Simulation summary

formula; symmetry; case; theory; remark; result
NaBeP; P63/mmc; -; PBEsol; -; "mean electronic relative permittivity 7.546; long-wavelength refractive index (mean over directions) 2.747"
Bi3SbO2Te4; Cm; -; r2SCAN; doubtful; "mean electronic relative permittivity 15.56; long-wavelength refractive index (mean over directions) 3.945"
Ga3BP4; R3m; -; EV93; doubtful; "mean electronic relative permittivity 9.577; long-wavelength refractive index (mean over directions) 3.095"
CsBaAs; P4/nmm; -; PBEsol; doubtful; "mean electronic relative permittivity 6.559; long-wavelength refractive index (mean over directions) 2.561"
Fr3TeS; P-6; -; r2SCAN; -; "mean electronic relative permittivity 3.889; long-wavelength refractive index (mean over directions) 1.972"
Rb2CaCl2Br2; I4/mmm; -; LDA; -; "mean electronic relative permittivity 2.722; long-wavelength refractive index (mean over directions) 1.650; birefringence (extraordinary less ordinary index) 0.017"
ordered In0.6Al0.4P; I-4m2; -2% biaxial strain in the (001) plane; PBEsol; doubtful; "mean electronic relative permittivity 9.786; long-wavelength refractive index (mean over directions) 3.128"
ZnSiGeO5; C2/c; -; PBEsol; -; "mean electronic relative permittivity 3.708; long-wavelength refractive index (mean over directions) 1.926"